Compound & Space group & System & Theory & Result & experiment \\
\hline
trigonal Zr$_6$TaIn$_3$C$_6$Bi$_2$ & P$\bar{3}$m1 & face: (0 1 8) & r2SCAN+rVV10 & weighted surface energy of the Wulff shape 0.55 J/m2; percentage of total facet area from the dominant form in the equilibrium morphology 70 %; flatness of the equilibrium crystal shape 5.38; degree of elongation of the equilibrium particle shape 1; Wulff shape sphericity Ψ 0.56; formation energy of a 5 nm nanoparticle -0.599 eV/atom & - \\
monoclinic silicon nitride & C2/m & - & DFT-r2SCAN & weighted surface energy of the Wulff shape 1.69 J/m2; percentage of total facet area from the dominant form in the equilibrium morphology 36 %; flatness of the equilibrium crystal shape 1.13; degree of elongation of the equilibrium particle shape 1.6; Wulff shape sphericity Ψ 0.84; formation energy of a 5 nm nanoparticle -0.987 eV/atom & Si3N4 (phase not stated): mean surface energy 1.8 J/m² (clean powder) \\
hexagonal La$_3$Sb$_2$Te$_3$ & P6$_3$/mcm & face: (0 0 1) & DFT-PBEsol & weighted surface energy of the Wulff shape 0.47 J/m2; percentage of total facet area from the dominant form in the equilibrium morphology 61 %; flatness of the equilibrium crystal shape 1; degree of elongation of the equilibrium particle shape 1.24; Wulff shape sphericity Ψ 0.89; formation energy of a 5 nm nanoparticle -1.159 eV/atom & - \\
Mn5CdSb3 & P4/nmm & - & DFT-r2SCAN & weighted surface energy of the Wulff shape 0.61 J/m2; percentage of total facet area from the dominant form in the equilibrium morphology 43 %; flatness of the equilibrium crystal shape 1.6; degree of elongation of the equilibrium particle shape 1; Wulff shape sphericity Ψ 0.87; formation energy of a 5 nm nanoparticle -0.029 eV/atom & - \\
tetragonal tribarium silicate & I4/mcm & - & DFT-r2SCAN & weighted surface energy of the Wulff shape 0.79 J/m2; percentage of total facet area from the dominant form in the equilibrium morphology 53 %; flatness of the equilibrium crystal shape 1; degree of elongation of the equilibrium particle shape 1.05; Wulff shape sphericity Ψ 0.93; formation energy of a 5 nm nanoparticle -3.050 eV/atom & - \\
CsCuSiS3 & C2/m & - & r2SCAN+rVV10 & weighted surface energy of the Wulff shape 0.24 J/m2; percentage of total facet area from the dominant form in the equilibrium morphology 51 %; flatness of the equilibrium crystal shape 1.01; degree of elongation of the equilibrium particle shape 2.48; Wulff shape sphericity Ψ 0.81; formation energy of a 5 nm nanoparticle -0.866 eV/atom & - \\
cubic TlAs & F$\bar{4}$3m & face: (1 0 0) & r2SCAN+rVV10 & weighted surface energy of the Wulff shape 0.48 J/m2; flatness of the equilibrium crystal shape 1; degree of elongation of the equilibrium particle shape 1; Wulff shape sphericity Ψ 0.98; formation energy of a 5 nm nanoparticle 0.199 eV/atom; proportion of the equilibrium crystal habit covered by {100} faces 0.0 % & - \\
rhombohedral Rb$_2$Sr$_3$Si$_4$Te$_4$O$_{24}$ & R$\bar{3}$ & - & r2SCAN+rVV10 & weighted surface energy of the Wulff shape 0.51 J/m2; percentage of total facet area from the dominant form in the equilibrium morphology 70 %; flatness of the equilibrium crystal shape 4.57; degree of elongation of the equilibrium particle shape 1; formation energy of a 5 nm nanoparticle -2.170 eV/atom & - \\